At the rev-vdW-DF2 level, the reaction Ru(C2H5)Cp(CO)2* → RuCp(CO)2* + C2H5* on Ru(10-15) precovered with 8.9 CO per nm² (A = 1.69 nm²) (remark: this method missed its lab check on clean surfaces' barriers; the barrier may be far too high, as the path may not begin at the reactant's lowest pose; it binds differently on the clean surface) shows a difference in gas-referenced transition-state energy between the covered and clean surfaces (covered − clean) of 1.07 eV.

At the RPBE//rev-vdW-DF2 level, MoO2Br2* → MoOBr2* + O* over Si-terminated tetragonal MoSi2(112) in the presence of 4.0 N(CH3)2 per nm² (A = 1.24 nm²) (remark: the surface itself rearranges) shows a difference in gas-referenced transition-state energy between the covered and clean surfaces (covered − clean) of 1.52 eV.

According to r2SCAN+rVV10//rev-vdW-DF2, the reaction Ir(C2H4)2(acac)* → Ir(C2H4)2* + acac* on Ir(211) precovered with 7.7 NH per nm² (1.82 nm² cell, acac: acetylacetonate) (remark: the same calculation in rev-vdW-DF2 missed its lab check on clean surfaces' barriers; the barrier may be far too high, as the path may not begin at the reactant's lowest pose; DFT didn't follow the whole path; it binds differently on the clean surface) has a difference in gas-referenced transition-state energy between the covered and clean surfaces (covered − clean) of 2.68 eV.

At the optB88-vdW//rev-vdW-DF2 level, the reaction SiH3Cl* → SiH2Cl* + H* on Si-terminated TaSi2(10-12) precovered with 9.2 Cl per nm² (1.53 nm² cell) (remark: the same calculation in rev-vdW-DF2 missed its lab check on clean surfaces' barriers; the layer has a lower arrangement that the search missed; the barrier may be too high, as the path starts above the reactants' lowest state; the surface itself rearranges; counts from the reactant's rearranged layer; the top may be too high, as its layer is in a higher form than the reactant's; may include a further rebuilding of the surface; the layer is metastable; it binds differently on the clean surface) shows a difference in gas-referenced transition-state energy between the covered and clean surfaces (covered − clean) of 2.16 eV.

According to rev-vdW-DF2, the reaction Co(acac)2* → Co(acac)* + acac* on Si-terminated CoSi2(111) precovered with 2.7 acac per nm² (1.49 nm² cell, acac: acetylacetonate) (remark: this method missed its lab check on clean surfaces' barriers; the barrier may be far too high, as the path may not begin at the reactant's lowest pose; the layer rearranges into a higher form than its reference, and a lower one may exist; the search may have missed a lower arrangement of the layer; it binds differently on the clean surface) has a difference in gas-referenced transition-state energy between the covered and clean surfaces (covered − clean) of 2.10 eV.

According to rev-vdW-DF2, the reaction chd* → cyclo[CH2CHCHCHCHCH]* + H* on Rh(111) precovered with 1.3 hfac per nm² (1.57 nm² cell, chd: 1,3-cyclohexadiene, hfac: hexafluoroacetylacetonate) (remark: this method missed its lab check on clean surfaces' barriers; the clean surface's cell may differ in width; the clean surface's value is doubtful) has a difference in gas-referenced transition-state energy between the covered and clean surfaces (covered − clean) of -0.27 eV.

At the r2SCAN+rVV10//rev-vdW-DF2 level, the reaction AlH3(N(CH3)3)* → AlH3* + N(CH3)3* on Al-terminated RuAl(100) precovered with 2.5 acac per nm² (1.61 nm² cell, acac: acetylacetonate) (remark: the same calculation in rev-vdW-DF2 missed its lab check on clean surfaces' barriers; the barrier may be too high, as the path starts above the reactants' lowest state; the clean surface's cell may differ in width) shows a difference in gas-referenced transition-state energy between the covered and clean surfaces (covered − clean) of 0.29 eV.

At the rev-vdW-DF2 level, the reaction Mo(CH2CHCH2)Cp(CO)2* + O* → Mo(CH2CHCH2)Cp(CO)* + CO2* on Mo(321) precovered with 10.8 O per nm² (A = 1.67 nm²) (remark: this method missed its lab check on clean surfaces' barriers; the barrier may be far too high, as the path may not begin at the reactant's lowest pose; the layer rearranges into a higher form than its reference, and a lower one may exist; the clean surface was searched harder than the layer; only an estimate, as no saddle converged; it binds differently on the clean surface; the clean surface's cell may differ in width) shows a difference in gas-referenced transition-state energy between the covered and clean surfaces (covered − clean) of 5.60 eV.

At the rev-vdW-DF2 level, the reaction Ni(CH2CHCH2)2* → Ni(CH2CHCH2)(CH2CHCH)* + H* on Ni-terminated δ-Ni2Si(100) (axes b < a < c) precovered with 4.8 I per nm² (A = 1.05 nm²) (remark: this method missed its lab check on clean surfaces' barriers; it binds differently on the clean surface) shows a difference in gas-referenced transition-state energy between the covered and clean surfaces (covered − clean) of 2.09 eV.

At the optB88-vdW//rev-vdW-DF2 level, dissociation of adsorbed MoCl4 into MoCl3* and Cl* on Si-terminated Mo3Si(110) bearing 7.4 CH3 per nm² (A = 1.35 nm²) (remark: the same calculation in rev-vdW-DF2 missed its lab check on clean surfaces' barriers; the layer has a lower arrangement that the search missed; the layer rearranges into a higher form than its reference, and a lower one may exist; it binds differently on the clean surface) shows a difference in gas-referenced transition-state energy between the covered and clean surfaces (covered − clean) of 4.02 eV.

According to r2SCAN+rVV10//rev-vdW-DF2, the reaction Ru(CO)4* → Ru(CO)3* + CO* on Ru/Si-terminated CsCl-type RuSi(110) precovered with 3.1 N(CH3)2 per nm² (0.97 nm² cell) (remark: the same calculation in rev-vdW-DF2 missed its lab check on clean surfaces' barriers; the surface itself rearranges; the clean surface's value is doubtful) has a difference in gas-referenced transition-state energy between the covered and clean surfaces (covered − clean) of 0.42 eV.

At the optB88-vdW//rev-vdW-DF2 level, dissociation of adsorbed AlCl3 into AlCl2* and Cl* on the Al/Sc-terminated (111) surface of Al3Sc at a Cp precoverage of 3.0 nm⁻² (A = 2.03 nm²) (remark: the same calculation in rev-vdW-DF2 missed its lab check on clean surfaces' barriers; the saddle has no imaginary mode on a rigid slab; the surface itself rearranges; may include a further rebuilding of the surface; the clean surface's cell may differ in width) shows a difference in gas-referenced transition-state energy between the covered and clean surfaces (covered − clean) of 0.55 eV.

According to optB88-vdW//rev-vdW-DF2, the reaction TaI5* → TaI4* + I* on Al-terminated Al3Ta(110) precovered with 7.2 CH3 per nm² (1.4 nm² cell) (remark: the same calculation in rev-vdW-DF2 missed its lab check on clean surfaces' barriers; the layer has a lower arrangement that the search missed; the layer rearranges into a higher form than its reference, and a lower one may exist; only an estimate, as no saddle converged; it binds differently on the clean surface) has a difference in gas-referenced transition-state energy between the covered and clean surfaces (covered − clean) of 1.99 eV.

According to r2SCAN+rVV10//rev-vdW-DF2, the reaction Ti(CH3)2Cp2* → Ti(CH3)2(Cp)* + (Cp)* on Si-terminated C54-TiSi2(111) precovered with 7.7 CH3 per nm² (1.82 nm² cell) (remark: the same calculation in rev-vdW-DF2 missed its lab check on clean surfaces' barriers; the surface itself rearranges; only an estimate, as no saddle converged; it binds differently on the clean surface) has a difference in gas-referenced transition-state energy between the covered and clean surfaces (covered − clean) of 1.56 eV.

According to r2SCAN+rVV10//rev-vdW-DF2, the reaction SiH3CH3* → CH3* + SiH3* on Co/Si-terminated CoSi(100) precovered with 3.4 CO per nm² (A = 1.17 nm²) (remark: the same calculation in rev-vdW-DF2 missed its lab check on clean surfaces' barriers; the clean surface was searched harder than the layer; the slab's lower magnetic state isn't used; the clean surface's value is doubtful) has a difference in gas-referenced transition-state energy between the covered and clean surfaces (covered − clean) of -0.01 eV.

At the rev-vdW-DF2 level, the reaction Ni(CH2CHCH2)2* → Ni(CH2CHCH2)(CH2CHCH)* + H* on Al/Ni-terminated NiAl(110) precovered with 2.1 CH2CHCH2 per nm² (0.94 nm² cell) (remark: this method missed its lab check on clean surfaces' barriers; it binds differently on the clean surface) shows a difference in gas-referenced transition-state energy between the covered and clean surfaces (covered − clean) of 0.27 eV.

According to r2SCAN+rVV10//rev-vdW-DF2, the reaction Si3H8* + F* → SiH3SiH2SiH2* + HF* on Si-terminated MnP-type RhSi(011) (axes b < a < c) precovered with 10.1 F per nm² (A = 1.58 nm²) (remark: the same calculation in rev-vdW-DF2 missed its lab check on clean surfaces' barriers; the layer has a lower arrangement that the search missed; the surface itself rearranges; the layer rearranges into a lower form than its reference; may include a further rebuilding of the surface; only an estimate, as no saddle converged; it binds differently on the clean surface; the clean surface's value is doubtful) has a difference in gas-referenced transition-state energy between the covered and clean surfaces (covered − clean) of 1.82 eV.

According to r2SCAN+rVV10//rev-vdW-DF2, the reaction AlH(CH3)2* → Al(CH3)2* + H* on Al-terminated γ-TiAl(110) precovered with 7.3 I per nm² (A = 1.37 nm²) (remark: the same calculation in rev-vdW-DF2 missed its lab check on clean surfaces' barriers; the layer has a lower arrangement that the search missed; the surface itself rearranges; counts from the reactant's rearranged layer; the search may have missed a lower arrangement of the layer; may include a further rebuilding of the surface; the barrier may be too low, as DFT didn't follow the whole path; the slab's lower magnetic state isn't used; it binds differently on the clean surface) has a difference in gas-referenced transition-state energy between the covered and clean surfaces (covered − clean) of 0.98 eV.

According to RPBE//rev-vdW-DF2, the reaction Ni(CH2CHCH2)2* → Ni(CH2CHCH2)* + CH2CHCH2* on Si-terminated NiSi2(111) precovered with 15.6 Ni per nm² (1.15 nm² cell) (remark: an earlier saddle may be higher; it binds differently on the clean surface; the top lies below the separated reactants or products) has a difference in gas-referenced transition-state energy between the covered and clean surfaces (covered − clean) of 0.62 eV.

At the RPBE//rev-vdW-DF2 level, the reaction Pt(CH3)3(Cp)* → Pt(cyclo[CCHCHCHCH])(CH3)3* + H* on Si-terminated PtSi(011) (axes b < a < c) precovered with 5.7 Cl per nm² (A = 1.58 nm²) (remark: the surface itself rearranges; the layer rearranges into a higher form than its reference, and a lower one may exist; it binds differently on the clean surface) shows a difference in gas-referenced transition-state energy between the covered and clean surfaces (covered − clean) of 1.70 eV.